orthorhombic MgCuSe2 [Pmn21], (100) surface, 6.0 Å film
functional: DFT (PBEsol)
electron work function: 5.44 eV

TiTaSiGe [Cm], (010) surface, 7.1 Å film
functional: optB86b-vdW
electron work function: 4.44 eV

NbSSe [P63mc], sheet, 1 layer
functional: MS2
remark: doubtful
electron work function: 5.93 eV

MoCo2B4 [Immm], (001) surface, 12.4 Å film
functional: DFT (r2SCAN)
electron work function: 5.07 eV